{"compound": "AmNa₃Cl₆", "space_group": "R3", "method": "r2SCAN+rVV10", "formation energy from the elements [eV per atom]": -2.2}
{"compound": "GaNi₂Co₂", "space_group": "R3̄m", "method": "r2SCAN", "formation energy from the elements [eV per atom]": -0.1}